First-principles data

an optimally tuned hybrid with spin-orbit coupling gives RbH$_3$Se$_2$O$_6$ (P2$_1$2$_1$2$_1$, No. 19) (geometry: r2SCAN) a calculated lowest direct bandgap of 7.24 eV. As measured, it has an optical gap of 4.84 eV (single crystal, 293 K, optical absorption edge).